Calculated properties

## La3Ag2Ga4 in No. 12
PET-OMat-S (machine-learned potential) results
remark: without LO-TO splitting
maximum zone-center phonon frequency (no LO-TO splitting): 181 cm⁻¹

## Cd4HgS5 in No. 44
PBEsol results
remark: without LO-TO splitting
maximum zone-center phonon frequency (no LO-TO splitting): 292 cm⁻¹

## Mg3Ir2CuIn3 in P-62m
PET-MAD-S 1.6 (machine-learned potential) results
remark: without LO-TO splitting
maximum zone-center phonon frequency (no LO-TO splitting): 261 cm⁻¹

## Ca2MgS3 in No. 71
WC results
remark: without LO-TO splitting
maximum zone-center phonon frequency (no LO-TO splitting): 280 cm⁻¹

## CdHg4S2Se3 in No. 119
PBEsol results
remark: without LO-TO splitting
maximum zone-center phonon frequency (no LO-TO splitting): 258 cm⁻¹

## CoCuO3 in No. 148
r²SCAN results
remark: without LO-TO splitting
maximum zone-center phonon frequency (no LO-TO splitting): 622 cm⁻¹

## Ba2Ti3Se8 in No. 12
MACE-MPA-0 (machine-learned potential) results
remark: without LO-TO splitting
maximum zone-center phonon frequency (no LO-TO splitting): 231 cm⁻¹

## Fe2Zr2CSi2 in No. 12
PET-OMat-S (machine-learned potential) results
remark: without LO-TO splitting
maximum zone-center phonon frequency (no LO-TO splitting): 940 cm⁻¹